GGA-PBEsol predicts that As$_{6}$Ca$_{5}$Ga$_{2}$ (#55) has a calculated VBM–CBM gap of 0.0 eV.